{"formula": "O-site C with added H close to the a-Al2O3/a-InGaZnO4 interface", "case": "in the amorphous InGaZnO4, 0.1 Å away from interface 2", "xc": "r2SCAN", "remark": "one site in one model; the passivant doesn't stay bonded at the defect; this method missed its lab check", "O–H separation at charge state +7 [Å]": 0.981, "harmonic ν(O-H) at charge state +7 [1/cm]": 3401, "anharmonic O–H stretch-mode frequency at charge state +7 [1/cm]": 3118, "harmonic ν(O-D) at q = +7 [1/cm]": 2476, "anharmonic O-D stretching frequency, charge state +7 [1/cm]": 2327}
{"formula": "Zn vacancy with added H near the interface of amorphous Al2O3 on ZnO(11-20)", "case": "ZnO side of interface 1, d = 2.3 Å", "xc": "r2SCAN", "remark": "one site in one model; this method missed its lab check", "O–H separation at charge state -1 [Å]": 0.983, "harmonic ν(O-H) at charge state -1 [1/cm]": 3467, "anharmonic O–H stretch-mode frequency at charge state -1 [1/cm]": 3252, "harmonic ν(O-D) at q = -1 [1/cm]": 2524, "anharmonic O-D stretching frequency, charge state -1 [1/cm]": 2410}